Calculations on gaseous SeHMe (name: hydrido(methyl)selenium) with PBE0-D3(BJ)//ωB97X-D3(BJ) (remark: not checked against measurements; not a one-electron transition, so may not be a spectrum's first strong band; the ion is at best metastable) yield an anion VDE (anion is a weakly bound complex of fragments) of 2.01 eV.
With RPBE, we obtain for a single Cu adatom on NH-covered TiN(111) (θ_NH = 1 ML, occupying the next N layer's sites) (remark: the same calculation in r2SCAN+rVV10 missed its lab check on metal adatoms; an idealized termination) an adatom adsorption energy E_ads (gas-phase atom as zero, negative if bound) of -1.025 eV.
With r²SCAN with a full core hole, we obtain for an O atom (neighbours Ga at 1.83 Å (which has 4 O), Ga at 1.85 Å (4 O), Zn at 1.99 Å (4 O); 3.11 Å from the defect) at an O vacancy (charge +2; the missing O was bonded to 3 Ga; nearest metals Ga at 2.5 Å, Ga at 2.6 Å, Ga at 2.8 Å, Zn at 3.5 Å and Ga at 3.6 Å) in amorphous indium gallium zinc oxide with an atomic ratio of In:Ga:Zn = 1:2:1 (smeared by 1 eV, energy axis anchored to the peak position measured for ZnO) (remark: such values missed their lab check; a learned potential made the glass; includes a lasting rearrangement of the glass) a photon energy at which the O K-edge absorption cross section first reaches 0.25 Mb of 532.41 eV, a normalized first moment of the O K-edge XAS spectrum over 528–548 eV of 538.61 eV, an O K-edge XAS peak position (1st of 4 peaks) of 533.7 eV, a hν at the 2nd of 4 O K-edge absorption maxima of 537.3 eV, a photon energy at the 3rd of 4 O K-edge absorption maxima of 540.8 eV and a position of the 4th of 4 absorption peaks at the O K edge of 543.6 eV.
Calculations on aqueous-phase Si–N bond cleavage by H2O in the silicon nitride model cluster Si(OH)3-NH2 (+6 explicit H2O, pure H2O, associative) with ωB97M-V/SMD//B3LYP-D4 (remark: this method missed its lab check; in ωB97M-V/SMD it lies below a neighboring minimum, so is no barrier from that side) yield a Gibbs energy ΔG of transition state 2 (transfer of hydrogen) relative to the infinitely separated reactants at 25 °C of 46.8 kJ/mol and a free energy at 25 °C of the third activated complex (2 hydrogen transfers) with the separated reactants taken as zero of 45.9 kJ/mol.
With transition-state theory on optB88-vdW//r²SCAN+rVV10, we obtain for the reaction C6H6N* + H2O → aniline + OH* at a full inhibitor layer of aniline (bound by aniline + OH* → C6H6N* + H2O; 4.5 per nm²) on amorphous Al2O3 with 7.2 OH/nm² (1.11 nm² slab cell, gas phase at 10 Pa) (remark: r2SCAN+rVV10 missed its lab check on layers' densities and losses; a higher saddle may lie on the way; one patch of a glass that a learned potential made; the slab has a lower form) an activation energy for reaction out of the adsorbed state from the Arrhenius equation at 250 °C of 1.17 eV, a log k (base 10, k in s⁻¹) for the surface reaction from the adsorbed state at 250 °C of 1.8, a log10(k_rev/s⁻¹) at 250 °C of 3.8 and a log10 of the fraction of impinging molecules that react at 250 °C of -7.3.
With optB88-vdW//rev-vdW-DF2, we obtain for CHC(ads) on θ-phase CuAl2(001), Al termination (A = 1.46 nm²) (remark: not checked against measurements; the surface itself rearranges; lies above a mixture of thinner and denser layers in rev-vdW-DF2) an average formation energy per adsorbate at a coverage of 4.1 nm⁻², relative to gas-phase CH4 and H2 of 3.20 eV.
With r²SCAN+rVV10//rev-vdW-DF2, we obtain for the reaction CH3NC(CH3)NCH2* → CH3NC(CH3)NCH* + H* on Ru(10-15) (remark: not checked against measurements) a reaction energy relative to isolated adsorbed species, without coadsorbate interactions of -0.10 eV.
With dielectric-dependent range-separated hybrid r²SCAN, we obtain for an adatom of O on free-standing monolayer 2H-MoTe2 (remark: the defect holds the carrier little better than the perfect sheet does; the same atoms are lower as another defect; a charge is only barely stable; such values missed their lab check) a trap level Et − Ev (0/−1) of 1.74 eV, a trap depth Ec − Et (0/−1) of 0.17 eV and a vacuum-aligned ε(0/-1) of -3.66 eV.